- amorphous Al2O3 with 7.2 OH per nm², surface Al atom (bonded to 5 O, and to N of the adsorbate; 2.0 Å below the adsorbate-free surface's top heavy atom) beside intact adsorbed aniline, coverage 0.90 per nm²: HSE06 ΔSCF on r2SCAN+rVV10 geometries (remark: one small patch, and a learned potential made the glass; the surface is metastable, as it has a lower form; its calibration, in a metal, may not carry over) Al 2p3/2 binding energy (referenced to the vacuum level of the adsorbate-free surface, calibrated to one measured line) 79.73 eV
- clean RuAl(110) surface, surface Al atom (bonded to 6 Ru and 2 Al, and to Si of the adsorbate; 0.2 Å above the adsorbate-free surface's top heavy atom) beside reacted SiH3(NiPr2) (split into C6H15NSi (on Al and Ru) and 2 × H (on Ru)), 1.00 nm⁻² coverage: RPBE ΔSCF on r2SCAN+rVV10 geometries (remark: its lab check passed, but had no case like this; its calibration, in a metal, may not carry over; other products may be lower) Al 2p3/2 binding energy (referenced to the Fermi level, calibrated to one measured line) 72.36 eV